| Crystal | Space group | Functional | Static dielectric constant |
|---|---|---|---|
| CuPdO2 | Pmna | r2SCAN and HSE06 | 9.0 |